{"formula": "VW2Ge3Si3", "sg": "Cm", "xc": "GGA-PBE", "remark": "doubtful: it includes the strain energy of another functional's geometry", "heat of formation [eV per atom]": -0.2}